We ran GGA-PBE on ordered In0.5Ga0.5Se0.25Te0.75 in Fmm2, no. 42 (-1.5% biaxial strain in the (001) plane) and found that its volume is 30 Å³ per atom.